DFT results

1. a 2-atom Mg cluster on bare NiSi(010), in the setting Pnma, whose b is the shortest axis: r2SCAN+rVV10 (remark: the thin slab distorts; the surface is metastable, as it has a lower form; this method missed its lab check; reactions weren't searched for, so a lower one may exist) energy of the configuration with broken surface bonds relative to the lowest-energy intact one 0.00 eV
2. cluster of 2 rhenium atoms on a bare (101̄0)-oriented wurtzite ZnO substrate: r2SCAN+rVV10 (remark: this method missed its lab check; reactions weren't searched for, so a lower one may exist) energy of the configuration with broken surface bonds relative to the lowest-energy intact one -2.63 eV